When Si: the Si(001) surface with 3 N and 2 O added, structure 121ef4 is calculated with DFT-r2SCAN, the ΔE vs. initial structure is -0.24 eV.